Calculated properties

crystal & symmetry & case & method & remark & surface energy σ [J m⁻²] & measured \\
\hline
NbW(100) slab & Cmmm & film 8.0 angstroms in thickness & DFT-PBEsol & - & 3.54 & - \\
NaLiSe & F-43m & (110) surface, 18.4 Å film & DFT-PBEsol & doubtful: it includes the strain energy of another functional's geometry & 0.37 & - \\
lithium oxide (Li$_{2}$O) & Fm$\bar{3}$m & (111) face, film 7.9 angstroms in thickness & PBE+D3(BJ) & - & 1.04 & - \\
ordered Ga$_{0.5}$Al$_{0.5}$As(010) slab & Cm & film 8.0 angstroms in thickness & MS2 & doubtful: it includes the strain energy of another functional's geometry & 0.79 & - \\
CrVP$_{2}$(010) slab & Imm2 & film 4.7 angstroms in thickness & DFT-PBE & doubtful & 2.59 & - \\
ordered InP$_{0.6}$As$_{0.4}$(100) slab & I$\bar{4}$m2 & film 4.3 angstroms in thickness & WC & doubtful: it includes the strain energy of another functional's geometry & 0.53 & - \\
ordered Cd$_{0.5}$Mg$_{0.5}$Te(11$\bar{2}$0) slab & P3m1 & film 4.6 angstroms in thickness & PET-MAD-S 1.6 (machine-learned potential) & - & 0.27 & - \\
LiRuGa$_{2}$(110) slab & Fm$\bar{3}$m & film 10.7 angstroms in thickness & optB88-vdW & doubtful: it includes the strain energy of another functional's geometry & 1.08 & - \\
ZnHgTe2 & R3m & (11-20) surface, 6.8 Å film & DFT-PBE & - & 0.16 & - \\
rutile tin dioxide(100) slab & P4$_{2}$/mnm & film 7.2 angstroms in thickness & PBE+D3(BJ) & doubtful: it includes the strain energy of another functional's geometry & 1.42 & - \\
SnPbS$_{2}$(110) slab & P4/mmm & film 11.7 angstroms in thickness & DFT-PBE & doubtful: it includes the strain energy of another functional's geometry & 0.08 & - \\
ilmenite-type zinc metagermanate(11$\bar{2}$0) slab & - & film 10.1 angstroms in thickness & DFT (LDA) & doubtful: it includes the strain energy of another functional's geometry & 1.65 & - \\
CdZnS2 & R3m & (11-20) surface, 8.0 Å film & MACE-MPA-0 (machine-learned potential) & - & 0.31 & - \\
CoFe(100) slab & Cmmm & film 6.9 angstroms in thickness & DFT-PBEsol & - & 2.91 & - \\
wurtzite aluminum phosphide(11$\bar{2}$0) slab & P6$_{3}$mc & film 7.7 angstroms in thickness & DFT (LDA) & - & 1.05 & - \\
GaIn$_{2}$NAs$_{2}$(100) slab & I$\bar{4}$m2 & film 6.0 angstroms in thickness & DFT-PBE & - & 0.59 & - \\
IrNiGeSi(100) slab & Pmn2$_{1}$ & film 5.3 angstroms in thickness & DFT-PBE & - & 1.72 & - \\
wurtzite indium arsenide(10$\bar{1}$0) slab & - & film 11.3 angstroms in thickness & PET-MAD-S 1.6 (machine-learned potential) & - & 0.50 & InAs (F-43m): surface energy = 0.43 J/m² (single crystal, (110) face, indentation) \\
rock salt sodium fluoride(001) slab & Fm$\bar{3}$m & film 6.9 angstroms in thickness & revPBE+D3(BJ) & - & 0.59 & - \\
ordered NiSi$_{0.5}$Ge$_{0.5}$(010) slab & Pmc2$_{1}$ & film 11.3 angstroms in thickness & rev-vdW-DF2 & doubtful: it includes the strain energy of another functional's geometry & 2.21 & - \\
tetragonal GeS2 & I-42d & (110) surface, 13.8 Å film & DFT-r2SCAN & doubtful: it includes the strain energy of another functional's geometry & 0.59 & - \\
indium monotelluride (InTe) & I4/mcm & (101) face, film 8.1 angstroms in thickness & DFT-PBEsol & - & 0.43 & - \\
SrCu$_{2}$O$_{3}$(100) slab & Cmmm & film 3.9 angstroms in thickness & DFT-PBEsol & - & 0.99 & - \\
Fe$_{2}$Ni(100) slab & C2/m & film 12.3 angstroms in thickness & PET-OMat-S (machine-learned potential) & - & 2.06 & - \\